O vacancy near the interface of a-HfO2 on ML WS2, 2.2 Å into the amorphous HfO2 from interface 2, at a site bonded to 3 Hf / TASK (remark: one site in one model; shallow levels aren't counted; a lower structure may be missing) / stable charge state across the band gap of monolayer WS2 2 e